Computed values

Q: What does LAK on r²SCAN geometries give for the O atom (of those within 4 Å) whose 1s level changes most at an O vacancy (charge +2) in amorphous InGaZnO₄ cooled from the melt at 3 K/ps (remark: such values missed their lab check; a learned potential made the glass; some sites aren't minima in HSE06; some sites include a lasting rearrangement of the glass)?
A: The size of the quadrupole coupling C_Q of ¹⁷O (mean over the 3 sites where it's bonded to 1 In, 2 Ga and 1 Zn) is 3.64 MHz, the size of the quadrupole coupling C_Q of ¹⁷O (mean over the 3 sites where it's bonded to 1 In, 1 Ga and 1 Zn) is 3.97 MHz and the size of the quadrupole coupling C_Q of ¹⁷O (mean over the 3 sites where it's bonded to 1 In, 1 Ga and 2 Zn) is 2.47 MHz.

Q: What does RPA+rSE@PBEsol//r²SCAN+rVV10 give for InMe3 adsorbed on α-quartz SiO2(0001) with 9.7 geminal silanols per nm² (coverage 0.70 × 10¹⁴ cm⁻², molecular state) (remark: not checked against measurements)?
A: The adsorption energy E_ads (negative = exothermic) is -0.67 eV.